Calculated properties

[GGA-PBEsol] trimethylsilylated α-cristobalite SiO₂(101) (2.4 OSiMe3/nm², 2.4 OH/nm²), band of the Si-O stretch of OH bonded to Si (mixed with the motion of the slab's own bonds; one mode per cell) at the reacting site before the step O-H* + SiMe3(NMe2) → O-SiMe3* + HNMe2, simulation cell of 1.6 nm² (remark: not checked against measurements; one of several forms of this termination; rough, from few k-points): infrared intensity (per cell, summed over both in-plane directions) = 100 km/mol